First-principles data

Ti₂Mn (I4/mmm) by DFT (r2SCAN) → enthalpy of formation -0.06 eV per atom